Within DFT (r2SCAN), interstitial Y in amorphous Ru50Ti50 (seeded in the largest open-volume sites and relaxed, site-averaged) (remark: a learned potential made the glass) is found to have a Bader charge of Y (at the easiest hop's saddle) of 1.32 e, a Bader volume of Y (at the easiest hop's saddle) of 15.1 Å³, a magnetic moment of Y (at the easiest hop's saddle) of 0 μB and a distance from Y to its nearest atom (at the easiest hop's saddle) of 2.65 Å.
Within HSE06-D3(BJ)//r2SCAN+rVV10, the ligand transfer F* + NbCl5 → Cl* + NbFCl4, which hands Cl to a top In atom (originally bonded to 6 F) on InF3(01-12) (1.17 nm^2 surface supercell) (remark: not checked against measurements) is found to have an adsorption energy before reaction (negative if bound) of -1.67 eV and a reaction energy (from the separated reactants to the separated products) of -0.58 eV.
polar o-Hf0.5Zr0.5O2 with 6.25% of the cations replaced by Mg and 3.12% of the O sites left vacant as compensation ((001) layer under equibiaxial strain of 0%, one Hf15Zr15Mg2O62 special quasi-random cell, domain-wall-free switching through Pbcm with oxygen displaced across the cation layers) was studied in DFT (PBEsol) (remark: not checked against measurements), where its switching barrier equals 158.7 meV per formula unit, its energy of the reversed state relative to the start, with the dopants left in place equals 17.1 meV per formula unit and its spontaneous polarization (half the charge switched along c) equals 68.9 μC/cm².
Os_Zr in monoclinic zirconium dioxide (charge -3, spin 1/2, about C1 symmetry, nucleus: Zr with 7 O at 2.05 to 2.36 Å, 3.65 Å from the atom with the most spin) was studied in PBEsol on HSE06 geometries (remark: hardly checked against measurements for such a metal; this charge is never the stable one; the isotropic part is numerically unsure by about 3 MHz; the isotropic part lacks core polarization), where its isotropic ⁹¹Zr hyperfine coupling a equals -6.21 MHz.
Within HSE06 on r2SCAN+rVV10 geometries, a bilayer of SnSSe (Se-Sn-S from the bottom) on SnS2 in AbC AbC stacking (sites lettered from the bottom, anions in capitals, strained to a common lattice) (remark: not checked against measurements) is found to have a computed band gap of 1.5 eV.
Within RPBE, iron cluster containing 5 atoms, supported on copper(111) (lowest-lying isomer found, unreacted with the support) (remark: the same calculation in r2SCAN+rVV10 missed its lab check) is found to have a binding energy per atom against isolated adatoms (positive if bound) of 0.80 eV, an energy to detach one atom as an isolated adatom of 1.11 eV, an energy per atom relative to the bulk metal of 1.11 eV, a binding energy per atom against free atoms (positive if bound) of 3.16 eV and an energy to split into adsorbed clusters of 3 and 2 atoms of 1.52 eV.
Within HSE06-D3(BJ)//r2SCAN+rVV10, the reaction O-H* + Ti(OtBu)4 → O-Ti(OtBu)3* + tBuOH (first ligand exchange) on OH-terminated α-cristobalite SiO2(101) with 4.9 OH nm⁻² as single silanols (slab area 1.63 nm² per cell) is found to have a computed gap of the thin slab with its surface states (before the step) of 7.76 eV, a highest occupied level of the slab (before the step, relative to vacuum) of -9.20 eV, a lowest unoccupied level of the slab (before the step, relative to vacuum) of -1.44 eV, a computed gap of the thin slab with its surface states (at the transition state) of 5.43 eV, a computed gap of the thin slab with its surface states (after the step, with any gaseous product gone) of 5.96 eV and a highest occupied level of the slab (after the step, with any gaseous product gone, relative to vacuum) of -7.49 eV.
An O atom (bonded to 1 In, 1 Ga and 2 Zn; 3.66 Å from the defect) at interstitial H (charge -1; as a hydroxyl; nearest metals In at 2.4 Å, In at 2.6 Å, Zn at 2.6 Å, Zn at 2.8 Å and Ga at 2.9 Å) in non-crystalline InGaZnO4 formed by cooling at 270 kelvin per picosecond was studied in DFT (r2SCAN) (remark: such values missed their lab check; a learned potential made the glass; it may ionize in a larger cell; metals trap two of the electrons, and in HSE06 such forms are almost never as stable as charge +1; includes a lasting rearrangement of the glass), where its quadrupole coupling C_Q of ¹⁷O equals -2.45 MHz and its field-gradient asymmetry η equals 0.52.